crystal  symmetry  theory  σ_abs/V for a small spherical nanoparticle in water at λ = 400–700 nm [μm²/μm³]  σ_abs/V for a small spherical nanoparticle in water at λ = 700–1350 nm [μm²/μm³]
TaVP4  Cm  DFT-r2SCAN  7.0  2.7